Simulation summary

the Sb(NCO)2⁺ + NCO⁻ channel in the electron-impact ion-pair dissociation of gas-phase Sb(NCO)3 was studied in B2GP-PLYP-D3(BJ)//ωB97X-D3(BJ) (remark: not checked against measurements), where its reaction threshold energy from thermochemistry at 0 K equals 7.85 eV.